Calculated properties

With DFT-r2SCAN, we obtain for NiCuBa2Ge6 (Amm2) (under 4 GPa) a unit cell dimension a of 6.282 Å, a cell length b of 6.295 Å, a cell parameter along the c axis of 9.978 Å, a calculated density of 7.008 g/cm^3, a mean nearest-neighbor separation of 2.595 Å and a shortest Ge–neighbor distance in the first coordination shell of 2.388 Å.